Computed values

| formula | system | method | remark | thermochemical threshold energy at 0 K [eV] |
|---|---|---|---|---|
| the gas-phase dissociative electron attachment e⁻ + FeCpMe(CO)2 → FeMe(CO)2 + Cp⁻ | - | B2GP-PLYP-D3(BJ)//ωB97X-D3(BJ) | not checked against measurements; the double hybrid and the other functionals disagree; a ground state's spin is unsure; spin-contaminated | 2.91 |
| the gas-phase ion-pair formation e⁻ + GaCl3(NCMe) → GaCl2(NCMe)⁺ + Cl⁻ + e⁻ | NCMe: acetonitrile | CCSD(T)//ωB97X-D3(BJ) | not checked against measurements | 7.26 |
| electron-impact fragmentation of WCl5(NH2) gas into the cation WCl4(NH2)⁺ and the atomic anion Cl⁻ | - | CCSD(T)//ωB97X-D3(BJ) | not checked against measurements; some of this molecule's thresholds have a large triples correction | 6.74 |
| gas-phase ion-pair formation e⁻ + VH(OEt)3 → VH(OEt)2⁻ + OEt⁺ (rearranged) + e⁻ | - | PBE0-D3(BJ)//ωB97X-D3(BJ) | not checked against measurements | 8.86 |
| the gas-phase dissociative electron attachment e⁻ + BCpMe2 → BCpMe + CH3⁻ | - | CCSD(T)//ωB97X-D3(BJ) | not checked against measurements | 4.11 |
| the gas-phase ion-pair formation e⁻ + TaCl4(Me-amd) → TaCl4⁺ + Me-amd⁻ + e⁻ | Me-amd: N,N'-dimethylacetamidinato | PBE0-D3(BJ)//ωB97X-D3(BJ) | not checked against measurements | 9.56 |
| gas-phase ion-pair formation e⁻ + Mg(NHMe)(NEtMe) → Mg(NEtMe)⁻ + NHMe⁺ (rearranged) + e⁻ | - | r²SCAN-D4//ωB97X-D3(BJ) | not checked against measurements | 8.09 |
| gas-phase ion-pair formation e⁻ + MoCpH(CO) → MoCpH⁻ + CO⁺ + e⁻ | - | CCSD(T)//ωB97X-D3(BJ) | not checked against measurements; some of this molecule's thresholds have a large triples correction | 14.96 |
| fragmentation of an isolated Se(CF3)2 molecule into Se(CF3)⁻ and CF3 upon electron attachment | - | CCSD(T)//ωB97X-D3(BJ) | not checked against measurements | -0.26 |
| gas-phase ion-pair process e⁻ + WCl5(OH) → WCl5⁺ + OH⁻ + e⁻ | - | CCSD(T)//ωB97X-D3(BJ) | not checked against measurements; some of this molecule's thresholds have a large triples correction | 9.72 |
| gas-phase dissociative ionization e⁻ + RuH(iPr-amd)(CO)2 → Ru(iPr-amd)(CO)2 + H⁺ + 2 e⁻ | iPr-amd: N,N'-diisopropylacetamidinato | B2GP-PLYP-D3(BJ)//ωB97X-D3(BJ) | not checked against measurements | 16.42 |
| gas-phase dissociative ionization e⁻ + S(OEt)2 → S(OEt)⁺ + OEt + 2 e⁻ | - | CCSD(T)//ωB97X-D3(BJ) | not checked against measurements; a structure keeps a stray imaginary mode | 11.45 |
| gas-phase dissociative ionization e⁻ + Ge(vinyl)3 → Ge(vinyl)2 + C2H3⁺ + 2 e⁻ | - | CCSD(T)//ωB97X-D3(BJ) | not checked against measurements | 10.96 |
| gas-phase dissociative ionization e⁻ + Fe(CO)3(py) → Fe(CO)2(py) + CO⁺ + 2 e⁻ | py: pyridine | B2GP-PLYP-D3(BJ)//ωB97X-D3(BJ) | not checked against measurements; spin-contaminated | 15.98 |
| the gas-phase ion-pair formation e⁻ + VHEt3 → VHEt2⁺ (rearranged) + C2H5⁻ + e⁻ | - | PBE0-D3(BJ)//ωB97X-D3(BJ) | not checked against measurements; a ground state's spin is unsure | 8.74 |
| gas-phase ion-pair formation e⁻ + NbCl4(SMe) → NbCl4⁻ + SMe⁺ (rearranged) + e⁻ | - | r²SCAN-D4//ωB97X-D3(BJ) | not checked against measurements | 7.77 |
| ionizing electron–Cr(C2H4)(CO)4 collision producing Cr(CO)4 + C2H4⁺ + 2e in the gas phase | - | ωB97M-V//ωB97X-D3(BJ) | not checked against measurements | 11.56 |
| the gas-phase dissociative electron attachment e⁻ + TeCl(NiPr2) → TeCl⁻ + NiPr2 | - | ωB97M-V//ωB97X-D3(BJ) | not checked against measurements | -0.35 |
| gas-phase dissociative ionization e⁻ + Ru(NMe2)2 → Ru(NMe2) + NMe2⁺ (rearranged) + 2 e⁻ | - | CCSD(T)//ωB97X-D3(BJ) | not checked against measurements | 8.84 |
| gas-phase dissociative ionization e⁻ + BMe3(PMe3) → BMe3 + PMe3⁺ + 2 e⁻ | - | PBE0-D3(BJ)//ωB97X-D3(BJ) | not checked against measurements | 8.41 |
| gas-phase electron-impact dissociative ionization BH2(NiPr2) + e⁻ → NiPr2⁺ (rearranged) + BH2 + 2e⁻ | - | ωB97M-V//ωB97X-D3(BJ) | not checked against measurements | 10.22 |
| the gas-phase dissociative ionization e⁻ + PdCp(OH) → PdCp + OH⁺ + 2 e⁻ | - | CCSD(T)//ωB97X-D3(BJ) | not checked against measurements; a ground state's spin is unsure; a structure keeps a stray imaginary mode | 15.71 |
| the gas-phase dissociative electron attachment e⁻ + Ni(Me-amd)2 → Ni(Me-amd)⁻ (rearranged) + Me-amd | Me-amd: N,N'-dimethylacetamidinato | PBE0-D3(BJ)//ωB97X-D3(BJ) | not checked against measurements; lacks the spin-orbit correction | 3.08 |
| the gas-phase dissociative electron attachment e⁻ + Mo(SiH3)F5 → Mo(SiH3)F4⁻ + F | - | CCSD(T)//ωB97X-D3(BJ) | not checked against measurements; some of this molecule's thresholds have a large triples correction | 0.20 |